[DD-RSH-CAM] magnesium zinc selenide MgZn₇Se₈ (F4̄3m, cubic), interstitial Pt atom, ordered alloy: distance from the Pt atom to its nearest neighbour, Se (charge +2) = 2.56 Å, distance from the Pt atom to its nearest neighbour, Se (charge +1) = 2.36 Å, distance from the Pt atom to its nearest neighbour, Zn (charge 0) = 2.37 Å